Simulation summary

formula; symmetry; system; theory; remark; result
additional O atom in a-Ta50Si20N30; -; single supercell, highest TS on the easiest percolation path, d(Ta) = 1.96, 1.96, 1.97 Å, w/o ZPE; RPBE on rescaled r2SCAN geometries; "not checked against measurements; the glass itself settled at a site, which makes this unsure; for H in metallic glasses such barriers are mostly above the measured ones; a learned potential made the glass"; activation energy of diffusion 2.13 eV
gaseous AlHBr⁻; -; singlet, anion of: bromohydridoaluminium; ωB97X-D3(BJ); -; "harmonic wavenumber (mode 1 of 3 in ascending order) 268 cm-1; harmonic wavenumber (mode 2 of 3 in ascending order) 616 cm-1; harmonic wavenumber (mode 3 of 3 in ascending order) 1492 cm-1"
gas-phase oxidative addition Pt(CH3)2(cod) + CH4 → PtH(CH3)3(cod); -; cod: 1,5-cyclooctadiene; ωB97X-D3(BJ); the path may end in a higher isomer of the product; "reaction entropy at 298 K and 1 bar -153.4 J/(mol K); zero-point contribution to the reaction enthalpy 10.3 kJ/mol"
bare TiN(100) versus amorphous SiO2 with 4.1 OH per nm²; -; "initial uptake of bis(ethylbenzene)molybdenum after the inhibitor acetylacetone (enol) (100 Pa; a full layer wherever it stays), precursor at 10 Pa"; transition-state theory on rev-vdW-DF2//r2SCAN+rVV10 (no better than guessing on published processes); "this method missed its lab check on sticking probabilities; first steps on ideal surfaces, not a film's selectivity; one patch of a glass that a learned potential made; the limits are for a further step that takes 1 s or no time; the slab has a lower form; this approach missed its lab check on selectivity; uptake on SiO2 is rough; uptake on TiN(100) is rough"; "lower limit of log10 of the uptake rate on TiN(100) over that on SiO2 (150 °C) -45.6; lower limit of log10 of the uptake rate on TiN(100) over that on SiO2 (250 °C) -36.9; lower limit of log10 of the uptake rate on TiN(100) over that on SiO2 (350 °C) -30.9; upper limit of log10 of the uptake rate on TiN(100) over that on SiO2 (150 °C) -43.2; upper limit of log10 of the uptake rate on TiN(100) over that on SiO2 (250 °C) -32.3; upper limit of log10 of the uptake rate on TiN(100) over that on SiO2 (350 °C) -24.9"
gaseous Ni(CO); -; name: carbonylnickel; r2SCAN-D4//ωB97X-D3(BJ); not checked against measurements; "vertical electron affinity 0.79 eV; adiabatic electron affinity 0.85 eV; anion vertical detachment energy 0.83 eV"
gaseous Mo(MeCp)(CO)(NO); -; name: carbonyl(methylcyclopentadienyl)(nitrosyl)molybdenum; PBE0-D3(BJ)//ωB97X-D3(BJ); not checked against measurements; "vertical electron affinity 1.14 eV; adiabatic electron affinity 1.49 eV; anion vertical detachment energy 1.99 eV"
MoP; P-6m2; free-standing [10-10] nanowire (d = 0.63 nm), Mo6P6 per period, 12 atoms in total; r2SCAN; "this method missed its lab check on elements' work functions; partly reconstructed from the ideal cut"; work function 4.46 eV
amorphous In-Ga oxide (In:Ga = 1:5); -; "O atom (bonded to 3 Ga; 2.66 Å from the defect) at interstitial H (charge -1; as H on metal; nearest metals Ga at 1.5 Å, Ga at 2.5 Å, In at 2.5 Å, Ga at 3.0 Å and Ga at 3.2 Å)"; r2SCAN; "not checked against measurements; a learned potential made the glass; usually not the lowest form at this charge; includes a lasting rearrangement of the glass; without the cell's charged background, about 0.2 eV higher per unit of positive charge; with the core hole its sign may differ"; "initial-state O 1s binding-energy shift (relative to its element's mean in the defect-free film) -0.37 eV; initial-state O 1s binding-energy shift (relative to the same atom without the defect) -0.25 eV"
XeF2 on an initially clean (100) surface of TiN; -; coverage 0.86 per nm², reacted: split into Xe (on Ti) and 2 × F (on Ti), 2 Xe-F bonds opened; vdW-DF2; the same calculation in r2SCAN+rVV10 missed its lab check; reactive adsorption energy from the gas (negative if exothermic) -7.82 eV
Ir(111) with a quarter monolayer of O adsorbed at fcc hollows in a (2×2) pattern; -; "surface Ir atom (bonded to H and 9 Ir; 1.2 Å below the adsorbate-free surface's top heavy atom) beside adsorbed atomic H, adsorbed at an areal density of 0.98/nm²"; r2SCAN+rVV10; -; "bond length Ir-H 1.59 Å; bond length Ir-Ir 2.72 Å"
MgCo6Ge6; P6/mmm; crystal structure from r2SCAN; PBEsol; -; "ballistic conductance per area (across the (0001) plane) 0.753 ×10¹⁵ S/m²; ballistic conductance per area (across the (10-10) plane) 0.198 ×10¹⁵ S/m²; ballistic conductance per area (across the (11-20) plane) 0.202 ×10¹⁵ S/m²; ballistic conductance per area (across the (10-11) plane) 0.427 ×10¹⁵ S/m²"
Zn interstitial in a-MgAl2O4; -; charge state q = +1, electron chemical potential at midgap, average over the cells' most stable sites; DD-PBE0 on r2SCAN geometries; "not checked against measurements; a learned potential made the glass"; solution energy (against a free Zn atom) -0.02 eV